First-principles data

## gaseous Al(CF3), name: (trifluoromethyl)aluminium
CCSD(T)//ωB97X-D3(BJ) results
remark: not checked against measurements
VEA: 0.59 eV
EA_adiab: 0.68 eV
anion VDE: 0.73 eV

## amorphous In-Ga oxide (In:Ga = 3:1), In atom (bonded to 5 O; to 6 O without the defect; 2.97 Å from the defect) at an O vacancy (charge +2; the missing O was bonded to 4 In; nearest metals In at 2.0 Å, In at 2.2 Å, In at 2.3 Å, In at 3.0 Å and Ga at 3.2 Å)
r²SCAN results
remark: not checked against measurements; a learned potential made the glass; without the cell's charged background, about 0.2 eV higher per unit of positive charge; with the core hole its sign may differ
initial-state indium 1s core-electron binding energy minus its mean value in the film without defects: 0.23 eV
initial-state In 1s core-level shift (CLS) from the same atom's binding energy in the pristine structure: 0.27 eV

## zinc-blende GeSi, V_{Si}–B_{Ge} center, an ordered alloy, charge -1, spin 1, about C3v symmetry, nucleus: B with 3 Si at 2.04 Å, part of the defect, 4.22 Å from the atom with the most spin
HSE06 results
remark: the ground state is unsure; in a test radical the isotropic part was over 25% off the all-electron value
smallest-magnitude ¹¹B A-tensor principal component: -0.14 MHz
boron-11 HFC principal value (second largest in magnitude): -0.14 MHz
¹¹B hyperfine tensor eigenvalue of largest magnitude: -0.99 MHz
core spin-polarisation contribution to the ¹¹B Fermi contact term: -0.10 MHz

## otherwise Cl-terminated Si(001)-(2×1), reaction B2H6(g) → BH3* + BH3(g) (dissociative adsorption) at the two atoms of one dimer (bare Si and bare Si), 2.36 nm² cell
RPBE//r²SCAN+rVV10 results
remark: r2SCAN+rVV10 missed its lab check on barriers; the saddle covers only part of the step
surface reaction barrier from the adsorbed reactant, E_act: 0.27 eV
apparent barrier referenced to separated reactants: 0.35 eV
ΔE‡_overall, largest rise from any state to a subsequent one, desorption step included: 0.35 eV